Simulation summary

Pt3TeSSe4 (Cm)
functional: DFT-LDA
average volume per atom: 20.3 Å³/atom

TiWO5 (No. 107), external pressure of 3 GPa
functional: DFT-LDA
average volume per atom: 16.7 Å³/atom

AgCuAl (No. 44)
functional: GGA-PBEsol
average volume per atom: 14.1 Å³/atom

SnSi5C6 (No. 156), (0001) biaxial strain, ε = +2.4%
functional: GFN1-xTB (tight binding)
average volume per atom: 12.1 Å³/atom

AgBiSeTe (No. 160), (11-20) biaxial strain, ε = +1.2%
functional: CHGNet 0.3.0 (machine-learned potential)
average volume per atom: 32.6 Å³/atom

ordered W0.75Mo0.25O3 (No. 99), (001) biaxial strain, ε = +1.6%
functional: GGA-PBE
average volume per atom: 14.6 Å³/atom

SrYFe4O7 (No. 5)
functional: PBE+U
average volume per atom: 13.9 Å³/atom

ScAlN2 (P4/mmm), +1.5% biaxial strain in the (100) plane
functional: GGA-PBE
average volume per atom: 10.4 Å³/atom